Within r2SCAN with spin–orbit coupling, n-type carriers in Ba<sub>2</sub>Pd(AsO<sub>4</sub>)<sub>2</sub> in C2/m, no. 12 is found to have a Seebeck coefficient at 600 K (doping 1e+18 per cm³) of -746 μV/K, a Seebeck coefficient at 600 K (doping 1e+19 per cm³) of -547 μV/K, a Seebeck coefficient at 600 K (doping 1e+20 per cm³) of -348 μV/K and a Seebeck coefficient at 600 K (doping 1e+21 per cm³) of -141 μV/K.
N-type carriers in HfZrTiNi<sub>3</sub>PdAs<sub>4</sub> in Pm, no. 6 was studied in r2SCAN with spin–orbit coupling (remark: The undoped crystal's own electrons and holes change the coefficient by 10 μV/K or more up to 10²¹ per cm³ at 300 K, up to 10²¹ at 600 K and up to 10²¹ at 900 K, and the second set's often at heavier doping and lower temperature too. Those values hang on the overlap, and on giving electrons and holes the same relaxation time. r2SCAN can close a real gap. HSE06 gives these bands no gap), where its Seebeck coefficient at 600 K (doping 1e+18 per cm³) equals -11 μV/K, its Seebeck coefficient at 600 K (doping 1e+19 per cm³) equals -12 μV/K, its Seebeck coefficient at 600 K (doping 1e+20 per cm³) equals -20 μV/K and its Seebeck coefficient at 600 K (doping 1e+21 per cm³) equals -73 μV/K.
Within r2SCAN with spin–orbit coupling, electrons in Cu2BeGeS4 in I-42m (remark: The undoped crystal's own electrons and holes change the coefficient by 10 μV/K or more up to 10¹⁸ per cm³ at 600 K and up to 10¹⁹ at 900 K, and the second set's often at heavier doping and lower temperature too. Those values hang on the gap, and on giving electrons and holes the same relaxation time. r2SCAN usually makes a gap too narrow. HSE06 gives these bands a gap of 1.53 eV) is found to have a Seebeck coefficient at 600 K (doping 1e+18 per cm³) of -562 μV/K, a Seebeck coefficient at 600 K (doping 1e+19 per cm³) of -380 μV/K, a Seebeck coefficient at 600 K (doping 1e+20 per cm³) of -197 μV/K and a Seebeck coefficient at 600 K (doping 1e+21 per cm³) of -66 μV/K.
Within HSE06 with spin–orbit coupling, mobile holes (h⁺) in Na<sub>2</sub>Sn(C<sub>2</sub>O<sub>4</sub>)<sub>2</sub> in C2/c, no. 15 is found to have a Seebeck coefficient at 600 K (doping 1e+18 per cm³) of 782 μV/K, a Seebeck coefficient at 600 K (doping 1e+19 per cm³) of 583 μV/K, a Seebeck coefficient at 600 K (doping 1e+20 per cm³) of 384 μV/K and a Seebeck coefficient at 600 K (doping 1e+21 per cm³) of 181 μV/K.
Electrons in Y2Se3 in C2/m was studied in r2SCAN with spin–orbit coupling, where its Seebeck coefficient at 600 K (doping 1e+18 per cm³) equals -587 μV/K, its Seebeck coefficient at 600 K (doping 1e+19 per cm³) equals -390 μV/K, its Seebeck coefficient at 600 K (doping 1e+20 per cm³) equals -203 μV/K and its Seebeck coefficient at 600 K (doping 1e+21 per cm³) equals -56 μV/K.
Within r2SCAN with spin–orbit coupling, electrons in AgTaTeO6 in P-31c (remark: The undoped crystal's own electrons and holes change the coefficient by 10 μV/K or more up to 10¹⁸ per cm³ at 900 K, and the second set's often at heavier doping and lower temperature too. Those values hang on the gap, and on giving electrons and holes the same relaxation time. r2SCAN usually makes a gap too narrow. HSE06 gives these bands a gap of 2.26 eV) is found to have a Seebeck coefficient at 600 K (doping 1e+18 per cm³) of -614 μV/K, a Seebeck coefficient at 600 K (doping 1e+19 per cm³) of -416 μV/K, a Seebeck coefficient at 600 K (doping 1e+20 per cm³) of -221 μV/K and a Seebeck coefficient at 600 K (doping 1e+21 per cm³) of -52 μV/K.
Within HSE06 with spin–orbit coupling, mobile holes (h⁺) in WAlB MAB phase is found to have a Seebeck coefficient at 600 K (doping 1e+18 per cm³) of -24 μV/K, a Seebeck coefficient at 600 K (doping 1e+19 per cm³) of -24 μV/K, a Seebeck coefficient at 600 K (doping 1e+20 per cm³) of -24 μV/K and a Seebeck coefficient at 600 K (doping 1e+21 per cm³) of -15 μV/K.
Mobile holes (h⁺) in ordered Mg<sub>0.4</sub>Cd<sub>0.6</sub>Se in I-4m2, no. 119 was studied in r2SCAN with spin–orbit coupling, where its Seebeck coefficient at 600 K (doping 1e+18 per cm³) equals 638 μV/K, its Seebeck coefficient at 600 K (doping 1e+19 per cm³) equals 440 μV/K, its Seebeck coefficient at 600 K (doping 1e+20 per cm³) equals 251 μV/K and its Seebeck coefficient at 600 K (doping 1e+21 per cm³) equals 102 μV/K.
Mobile holes (h⁺) in GeO in Pbcm, no. 57 was studied in r2SCAN with spin–orbit coupling, where its Seebeck coefficient at 600 K (doping 1e+18 per cm³) equals 697 μV/K, its Seebeck coefficient at 600 K (doping 1e+19 per cm³) equals 499 μV/K, its Seebeck coefficient at 600 K (doping 1e+20 per cm³) equals 301 μV/K and its Seebeck coefficient at 600 K (doping 1e+21 per cm³) equals 117 μV/K.
Holes in Sr2CuZn2P3 in P63/mmc was studied in HSE06 with spin–orbit coupling, where its Seebeck coefficient at 600 K (doping 1e+18 per cm³) equals 552 μV/K, its Seebeck coefficient at 600 K (doping 1e+19 per cm³) equals 356 μV/K and its Seebeck coefficient at 600 K (doping 1e+20 per cm³) equals 168 μV/K.
Within r2SCAN with spin–orbit coupling, electrons in CuAu-ordered Ga2SbAs in P-4m2 (remark: The undoped crystal's own electrons and holes change the coefficient by 10 μV/K or more up to 10¹⁸ per cm³ at 600 K and up to 10¹⁹ at 900 K, and the second set's often at heavier doping and lower temperature too. Those values hang on the gap, and on giving electrons and holes the same relaxation time. r2SCAN usually makes a gap too narrow. HSE06 gives these bands a gap of 0.47 eV) is found to have a Seebeck coefficient at 600 K (doping 1e+18 per cm³) of -215 μV/K, a Seebeck coefficient at 600 K (doping 1e+19 per cm³) of -193 μV/K and a Seebeck coefficient at 600 K (doping 1e+20 per cm³) of -86 μV/K.
Within HSE06 with spin–orbit coupling, electrons in ThGeO4 in I41/a is found to have a Seebeck coefficient at 600 K (doping 1e+18 per cm³) of -513 μV/K, a Seebeck coefficient at 600 K (doping 1e+19 per cm³) of -319 μV/K, a Seebeck coefficient at 600 K (doping 1e+20 per cm³) of -159 μV/K and a Seebeck coefficient at 600 K (doping 1e+21 per cm³) of -112 μV/K.
N-type carriers in CaPtTeO<sub>6</sub> in P312, no. 149 was studied in HSE06 with spin–orbit coupling, where its Seebeck coefficient at 600 K (doping 1e+18 per cm³) equals -744 μV/K, its Seebeck coefficient at 600 K (doping 1e+19 per cm³) equals -546 μV/K, its Seebeck coefficient at 600 K (doping 1e+20 per cm³) equals -350 μV/K and its Seebeck coefficient at 600 K (doping 1e+21 per cm³) equals -171 μV/K.
Within HSE06 with spin–orbit coupling, electrons in Ca4Bi2O9 in P-3c1 is found to have a Seebeck coefficient at 600 K (doping 1e+18 per cm³) of -501 μV/K, a Seebeck coefficient at 600 K (doping 1e+19 per cm³) of -305 μV/K, a Seebeck coefficient at 600 K (doping 1e+20 per cm³) of -129 μV/K and a Seebeck coefficient at 600 K (doping 1e+21 per cm³) of -22 μV/K.
Within HSE06 with spin–orbit coupling, mobile holes (h⁺) in Ba<sub>3</sub>SnO<sub>5</sub> in I4/mcm, no. 140 is found to have a Seebeck coefficient at 600 K (doping 1e+18 per cm³) of 798 μV/K, a Seebeck coefficient at 600 K (doping 1e+19 per cm³) of 600 μV/K, a Seebeck coefficient at 600 K (doping 1e+20 per cm³) of 401 μV/K and a Seebeck coefficient at 600 K (doping 1e+21 per cm³) of 202 μV/K.
Mobile holes (h⁺) in La<sub>3</sub>SnO<sub>6</sub> in Cmc2<sub>1</sub>, no. 36 was studied in r2SCAN with spin–orbit coupling (remark: The undoped crystal's own electrons and holes change the coefficient by 10 μV/K or more up to 10²⁰ per cm³ at 300 K, up to 10²⁰ at 600 K and up to 10²¹ at 900 K, and the second set's often at heavier doping and lower temperature too. Those values, of which some even have their sign reversed, hang on the gap, and on giving electrons and holes the same relaxation time. r2SCAN can close a real gap. HSE06 gives these bands no gap), where its Seebeck coefficient at 600 K (doping 1e+18 per cm³) equals 1 μV/K, its Seebeck coefficient at 600 K (doping 1e+19 per cm³) equals 1 μV/K, its Seebeck coefficient at 600 K (doping 1e+20 per cm³) equals 3 μV/K and its Seebeck coefficient at 600 K (doping 1e+21 per cm³) equals -1 μV/K.
N-type carriers in ZrSe<sub>5</sub> in Cmcm, no. 63 was studied in HSE06 with spin–orbit coupling, where its Seebeck coefficient at 600 K (doping 1e+18 per cm³) equals -43 μV/K, its Seebeck coefficient at 600 K (doping 1e+19 per cm³) equals -195 μV/K, its Seebeck coefficient at 600 K (doping 1e+20 per cm³) equals -133 μV/K and its Seebeck coefficient at 600 K (doping 1e+21 per cm³) equals -29 μV/K.
Within HSE06 with spin–orbit coupling, n-type carriers in columbite TiO<sub>2</sub> is found to have a Seebeck coefficient at 600 K (doping 1e+18 per cm³) of -854 μV/K, a Seebeck coefficient at 600 K (doping 1e+19 per cm³) of -655 μV/K, a Seebeck coefficient at 600 K (doping 1e+20 per cm³) of -457 μV/K and a Seebeck coefficient at 600 K (doping 1e+21 per cm³) of -263 μV/K.
N-type carriers in BaAg<sub>2</sub>TiSe<sub>3</sub>S in P1, no. 1 was studied in r2SCAN with spin–orbit coupling (remark: The undoped crystal's own electrons and holes change the coefficient by 10 μV/K or more up to 10¹⁸ per cm³ at 600 K and up to 10¹⁹ at 900 K, and the second set's often at heavier doping and lower temperature too. Those values, of which some even have their sign reversed, hang on the gap, and on giving electrons and holes the same relaxation time. r2SCAN usually makes a gap too narrow. HSE06 gives these bands a gap of 1.33 eV), where its Seebeck coefficient at 600 K (doping 1e+18 per cm³) equals -656 μV/K, its Seebeck coefficient at 600 K (doping 1e+19 per cm³) equals -490 μV/K, its Seebeck coefficient at 600 K (doping 1e+20 per cm³) equals -296 μV/K and its Seebeck coefficient at 600 K (doping 1e+21 per cm³) equals -133 μV/K.
N-type carriers in Cs<sub>2</sub>LiScCl<sub>6</sub> in R-3m, no. 166 was studied in HSE06 with spin–orbit coupling (remark: The electrons are so heavy that they may hop rather than move in bands, which the calculation assumes), where its Seebeck coefficient at 600 K (doping 1e+18 per cm³) equals -790 μV/K, its Seebeck coefficient at 600 K (doping 1e+19 per cm³) equals -591 μV/K, its Seebeck coefficient at 600 K (doping 1e+20 per cm³) equals -392 μV/K and its Seebeck coefficient at 600 K (doping 1e+21 per cm³) equals -192 μV/K.
Electrons in Rb3BAs2 in C2/c was studied in r2SCAN with spin–orbit coupling, where its Seebeck coefficient at 600 K (doping 1e+18 per cm³) equals -609 μV/K, its Seebeck coefficient at 600 K (doping 1e+19 per cm³) equals -413 μV/K, its Seebeck coefficient at 600 K (doping 1e+20 per cm³) equals -229 μV/K and its Seebeck coefficient at 600 K (doping 1e+21 per cm³) equals -74 μV/K.
Within HSE06 with spin–orbit coupling, electrons in Ti3Ni4Sb4 in I-42m is found to have a Seebeck coefficient at 600 K (doping 1e+18 per cm³) of -635 μV/K, a Seebeck coefficient at 600 K (doping 1e+19 per cm³) of -446 μV/K, a Seebeck coefficient at 600 K (doping 1e+20 per cm³) of -256 μV/K and a Seebeck coefficient at 600 K (doping 1e+21 per cm³) of -105 μV/K.
Holes in Ba2GaSnP in P21/m was studied in r2SCAN with spin–orbit coupling (remark: The undoped crystal's own electrons and holes change the coefficient by 10 μV/K or more up to 10¹⁹ per cm³ at 300 K, up to 10²⁰ at 600 K and up to 10²⁰ at 900 K, and the second set's often at heavier doping and lower temperature too. Those values hang on the gap, and on giving electrons and holes the same relaxation time. r2SCAN usually makes a gap too narrow. HSE06 gives these bands a gap of 0.25 eV), where its Seebeck coefficient at 600 K (doping 1e+18 per cm³) equals 37 μV/K, its Seebeck coefficient at 600 K (doping 1e+19 per cm³) equals 57 μV/K, its Seebeck coefficient at 600 K (doping 1e+20 per cm³) equals 106 μV/K and its Seebeck coefficient at 600 K (doping 1e+21 per cm³) equals 30 μV/K.
N-type carriers in AsTeSe<sub>3</sub> in P2<sub>1</sub>/m, no. 11 was studied in r2SCAN with spin–orbit coupling (remark: The undoped crystal's own electrons and holes change the coefficient by 10 μV/K or more up to 10²¹ per cm³ at 300 K, up to 10²¹ at 600 K and up to 10²¹ at 900 K, and the second set's often at heavier doping and lower temperature too. Those values, of which some even have their sign reversed, hang on the overlap, and on giving electrons and holes the same relaxation time. r2SCAN can close a real gap. HSE06 gives these bands no gap), where its Seebeck coefficient at 600 K (doping 1e+18 per cm³) equals 1 μV/K, its Seebeck coefficient at 600 K (doping 1e+19 per cm³) equals 1 μV/K, its Seebeck coefficient at 600 K (doping 1e+20 per cm³) equals 1 μV/K and its Seebeck coefficient at 600 K (doping 1e+21 per cm³) equals 2 μV/K.
Within HSE06 with spin–orbit coupling, mobile holes (h⁺) in triclinic ZnMoO<sub>4</sub> (remark: The holes are so heavy that they may hop rather than move in bands, which the calculation assumes) is found to have a Seebeck coefficient at 600 K (doping 1e+18 per cm³) of 789 μV/K, a Seebeck coefficient at 600 K (doping 1e+19 per cm³) of 591 μV/K, a Seebeck coefficient at 600 K (doping 1e+20 per cm³) of 392 μV/K and a Seebeck coefficient at 600 K (doping 1e+21 per cm³) of 195 μV/K.
Holes in Li4NCl in R-3m was studied in HSE06 with spin–orbit coupling, where its Seebeck coefficient at 600 K (doping 1e+18 per cm³) equals 719 μV/K, its Seebeck coefficient at 600 K (doping 1e+19 per cm³) equals 521 μV/K, its Seebeck coefficient at 600 K (doping 1e+20 per cm³) equals 323 μV/K and its Seebeck coefficient at 600 K (doping 1e+21 per cm³) equals 129 μV/K.
Within r2SCAN with spin–orbit coupling, electrons in Ca6SnO8 in Fm-3m is found to have a Seebeck coefficient at 600 K (doping 1e+18 per cm³) of -472 μV/K, a Seebeck coefficient at 600 K (doping 1e+19 per cm³) of -277 μV/K and a Seebeck coefficient at 600 K (doping 1e+20 per cm³) of -109 μV/K.
Mobile holes (h⁺) in La<sub>2</sub>MgPtO<sub>6</sub> in P2<sub>1</sub>/c, no. 14 was studied in HSE06 with spin–orbit coupling, where its Seebeck coefficient at 600 K (doping 1e+18 per cm³) equals 705 μV/K, its Seebeck coefficient at 600 K (doping 1e+19 per cm³) equals 507 μV/K, its Seebeck coefficient at 600 K (doping 1e+20 per cm³) equals 312 μV/K and its Seebeck coefficient at 600 K (doping 1e+21 per cm³) equals 136 μV/K.
Within r2SCAN with spin–orbit coupling, mobile holes (h⁺) in SiAsS<sub>3</sub> in C2/m, no. 12 is found to have a Seebeck coefficient at 600 K (doping 1e+18 per cm³) of 697 μV/K, a Seebeck coefficient at 600 K (doping 1e+19 per cm³) of 499 μV/K, a Seebeck coefficient at 600 K (doping 1e+20 per cm³) of 302 μV/K and a Seebeck coefficient at 600 K (doping 1e+21 per cm³) of 115 μV/K.
Mobile holes (h⁺) in Zn<sub>3</sub>BeS<sub>4</sub> in I-42m, no. 121 was studied in r2SCAN with spin–orbit coupling, where its Seebeck coefficient at 600 K (doping 1e+18 per cm³) equals 687 μV/K, its Seebeck coefficient at 600 K (doping 1e+19 per cm³) equals 489 μV/K, its Seebeck coefficient at 600 K (doping 1e+20 per cm³) equals 296 μV/K and its Seebeck coefficient at 600 K (doping 1e+21 per cm³) equals 126 μV/K.
Mobile holes (h⁺) in scheelite-type HfSiO<sub>4</sub> was studied in HSE06 with spin–orbit coupling, where its Seebeck coefficient at 600 K (doping 1e+18 per cm³) equals 804 μV/K, its Seebeck coefficient at 600 K (doping 1e+19 per cm³) equals 606 μV/K, its Seebeck coefficient at 600 K (doping 1e+20 per cm³) equals 408 μV/K and its Seebeck coefficient at 600 K (doping 1e+21 per cm³) equals 218 μV/K.
N-type carriers in PtP<sub>2</sub>O<sub>7</sub> in P2<sub>1</sub>/c, no. 14 was studied in HSE06 with spin–orbit coupling, where its Seebeck coefficient at 600 K (doping 1e+18 per cm³) equals -645 μV/K, its Seebeck coefficient at 600 K (doping 1e+19 per cm³) equals -447 μV/K, its Seebeck coefficient at 600 K (doping 1e+20 per cm³) equals -254 μV/K and its Seebeck coefficient at 600 K (doping 1e+21 per cm³) equals -113 μV/K.